| Formula | Symmetry | Case | Functional | Remark | Result | measured |
|---|---|---|---|---|---|---|
| Sr2Pd4Ge3Si | P-4m2 | Pd-site Pt (site 3 of 3), 1 in 16 | PBEsol | - | substitution energy E_sub -0.43 eV | - |
| NbWMo4 (010) surface | Cmm2 | 8.9 Å film | PBEsol | - | density of states N(E) averaged over approximately EF ± 0.2 eV 0.834 states/eV per atom | - |
| silicon (010) surface | P2_1/m | 5.8 Å film, hydrogen-capped | HSE06 | - | computed bandgap 3.05 eV | bulk Si (phase not stated): band gap = 1.12 eV (298 K, indirect, bulk) |
| Sc5GeS4 (110) surface | I4/m | 11.7 Å film | HSE06 | - | electron work function 2.47 eV | - |
| silver antimony sulfide (001) surface | P2/c | 10.8 Å film | LDA | - | CBM depth below vacuum 4.34 eV | - |
| Cu2ZnSnSe4 | I-42m | Ru substituting for Cu, 1 in 8 | PET-OMat-S (machine-learned potential) | - | substitution energy E_sub 1.95 eV | - |
| InAl4As3Sb2 | Cm | neutral Sb-site vacancy (site 2 of 2), 30-atom cell, from the pure elements | PBEsol | doubtful | formation energy 2.70 eV | - |
| K2HTiF7 | P2_1/m | Ti-site Bi, 1 in 4 | HSE06 | - | substitution energy E_sub 8.46 eV | - |